Computed values

Mg7InCu2Ga2 (I212121), two widely spaced dopants by DFT (r2SCAN) (remark: doubtful: the cell, or its vacuum, may be too small for this result) → interaction energy of the pair (negative for attraction) 0.111 eV
Ag4Cd2Sn2Te7Se (Cm), far pair by DFT (r2SCAN) → interaction energy of the pair (negative for attraction) -0.019 eV
Ga7HgP4As4 (P1), intermediate defect pair by hybrid DFT (HSE06) (remark: doubtful: it includes the strain energy of another functional's geometry) → interaction energy of the pair (negative for attraction) -0.471 eV
Sr8Cu7Pd (Amm2), close dopant pair by AM05 (remark: doubtful: it includes the strain energy of another functional's geometry) → interaction energy of the pair (negative for attraction) 0.178 eV
Mg7PbGe4 (Cm), two widely spaced dopants by LAK (remark: doubtful: it includes the strain energy of another functional's geometry) → interaction energy of the pair (negative for attraction) -1.363 eV
Ta16V2N9 (C2/m), close pair by BEEF-vdW (remark: doubtful: it includes the strain energy of another functional's geometry) → interaction energy of the pair (negative for attraction) 0.004 eV
Cd5InHg2Zn4S12 (Cm), close dopant pair by vdW-DF2 (remark: doubtful: it includes the strain energy of another functional's geometry) → interaction energy of the pair (negative for attraction) 0.177 eV
Ta3W3S6SbTe5 (P31m), close dopant pair by r2SCAN+D3(BJ) (remark: doubtful: the cells may differ in a second way, such as a distortion that only some of them made, so their differences needn't come from the stated change) → interaction energy of the pair (negative for attraction) -0.427 eV
Hf2Nb16C15 (P1), two widely spaced dopants by PET-OMAD-S (machine-learned potential) → interaction energy of the pair (negative for attraction) 0.064 eV
ordered Hf0.25Zr1.75S (C2/m), close dopant pair by r2SCAN-L (remark: doubtful: it includes the strain energy of another functional's geometry) → interaction energy of the pair (negative for attraction) 0.006 eV
Mg3Nb2O7F (Cm), two widely spaced dopants by hybrid DFT (HSE06) (remark: doubtful: it includes the strain energy of another functional's geometry) → interaction energy of the pair (negative for attraction) 0.038 eV
IrPt5Pd4Si5 (C2), close dopant pair by r2SCAN+SOC (remark: doubtful: it includes the strain energy of another functional's geometry) → interaction energy of the pair (negative for attraction) -0.002 eV
Pd2Au16In9 (Cm), middle pair by r2SCAN+SOC (remark: doubtful: it includes the strain energy of another functional's geometry) → interaction energy of the pair (negative for attraction) -0.046 eV
BeAl6P2As5 (C2), middle pair by r2SCAN+D3(BJ) (remark: doubtful: it includes the strain energy of another functional's geometry) → interaction energy of the pair (negative for attraction) -0.155 eV
Pt12HfIn7 (P3m1), intermediate defect pair by r2SCAN+D3(BJ)-ATM+SOC (remark: doubtful: it includes the strain energy of another functional's geometry) → interaction energy of the pair (negative for attraction) -0.668 eV
Ti7FeIn4N4 (C2/m), close pair by DFT-PBEsol (remark: doubtful) → interaction energy of the pair (negative for attraction) 0.159 eV